Computed values

We ran r²SCAN+rVV10 on Ag2PdAuI6 (P-1) and found that its sizes of spin moments (with spin-orbit coupling, Au) is 0.18 μB.

We ran r2SCAN on HfCr2 (Fd-3m) and found that its sizes of spin moments (with spin-orbit coupling, Cr) is 2.10 μB.

We ran r²SCAN+rVV10 on TaNb2Te4Se2 (P3m1) and found that its sizes of spin moments (with spin-orbit coupling, Ta) is 0.36 μB and its sizes of spin moments (with spin-orbit coupling, Nb) is 0.53 μB.

When Cs3ReCl2F6 (C2/m) is calculated with r2SCAN, the sizes of spin moments (with spin-orbit coupling, Re) is 0.88 μB and the net spin moment (with spin-orbit coupling) is 1.93 μB per formula unit.